First-principles data

According to r²SCAN+rVV10, the reaction AlH3(NMe3) → AlH2(NMe3)* + H* (AlH3(NMe3) = trihydrido(trimethylamine)aluminium) at a full inhibitor layer of aniline (bound by aniline → C6H6N* + ½ H2; 1.9 per nm²) on bare Ru(0001) surface (1.57 nm² surface unit cell) has a reacting Al-H distance at the transition state of 2.38 Å and a reacting H-Ru distance at the transition state of 1.69 Å.